Calculated properties

Sn2PtSSe5 (space group P3m1), under 4 GPa / rVV10 (remark: without LO-TO splitting) / highest zone-center phonon frequency: 285 cm-1